We ran DFT-r2SCAN on AgGa$_{3}$Al$_{6}$ in Cmc2$_{1}$, No. 36 and found that its Ag 4d orbital occupancy per atom is 9.7, its silver 4d band centre (filled states only, Fermi level at zero) is -5.74 eV, its Ga 4s orbital occupancy per atom is 1.1, its gallium 4s band centre (filled states only, Fermi level at zero) is -5.85 eV, its Ga 4p orbital occupancy per atom is 2.0 and its gallium 4p band centre (filled states only, Fermi level at zero) is -3.86 eV.

We ran r²SCAN shifted to the HSE06 gap on MgZn$_{3}$Se$_{4}$ in I$\bar{4}$2m, No. 121 and found that its refractive index n (λ → ∞) is 2.36, its optical dielectric constant is 5.57, its n(589 nm) is 2.50, its long-wavelength birefringence is 0.000, its birefringence at 589 nm is 0.000 and its energy at which direct absorption first reaches 1 per micrometre is 2.71 eV.

We ran DFT-HSE06 on monoclinic RbPCl4 in No. 12 and found that its theoretical E$_{g}$ is 4.42 eV.

When LaY$_{5}$Cu$_{4}$ in P4/mmm, No. 123 is calculated with DFT-r2SCAN, the shortest Y–Cu distance is 2.96 Å and the first-neighbor distance r(La–La) is 3.48 Å.